First-principles data

Q: What does r2SCAN meta-GGA give for Sc2NiGeSi in C2/m?
A: The volume magnetization μ0M is 0.084 T and the spin polarization at EF is 31 %.